Simulation summary

According to HISS, Ag2InMg8 (010) (Imm2, orthorhombic) (21.3-Å-thick slab) (remark: doubtful: it includes the strain energy of another functional's geometry) has a surface energy σ of 0.7 J/m2.

According to DFT-PBEsol, the (010) surface of InGaAl3Sb5 (Cm) (6.6 Å film) has a surface energy σ of 0.6 J/m2.